* ScC (Pnma): DFT-r2SCAN E_f -0.59 eV atom⁻¹
* nickel orthophosphate (Cmce, no. 64): r2SCAN+U D_calc 4.83 g/cm³, signed distance to the hull of all other phases (positive above) 23 meV/atom
* stannite-type Cu2ZnGeTe4, neutral V_Te center: r2SCAN+rVV10 vacancy-induced change in total magnetic moment 0.00 μ_B
* ordered Mg0.5Hg0.5O (R-3m, no. 166): DFT-r2SCAN V/N 13.3 Å³/atom
* CoSi15(CN2)8N16 (P1, no. 1): DFT-r2SCAN magnetic moment per atom 0.00 μB per atom
* Ga4Al2O9 (P-3c1): DFT-HSE06 theoretical smallest valence-to-conduction band separation at the same k-point 5.70 eV, theoretical band gap including spin-orbit coupling 5.56 eV
* KNF5 (P-1, no. 2): DFT-r2SCAN E_f -1.16 eV atom⁻¹
* Cs4Sb2O5 (Cm, no. 8): HSE06+D3 V/N 25.8 Å³/atom